SrPd2BiP(110) slab (space group I4mm), thickness t = 8.9 Å | PBEsol (remark: doubtful: the cells may differ in a second way, such as a distortion that only some of them made, so their differences needn't come from the stated change) | density of states within about 0.2 eV of the Fermi level: 0.351 states/eV per atom
PdAu(100) slab (space group P4/nmm), thickness t = 5.7 Å | revPBE | density of states within about 0.2 eV of the Fermi level: 1.175 states/eV per atom
tungsten phosphide (WP) (space group P-6m2) | PBEsol | density of states within about 0.2 eV of the Fermi level: 0.377 states/eV per atom | mean Fermi velocity: 6.888 10⁵ m/s
CoWP(001) slab (space group Pnma), thickness t = 10.0 Å | LDA | density of states within about 0.2 eV of the Fermi level: 0.630 states/eV per atom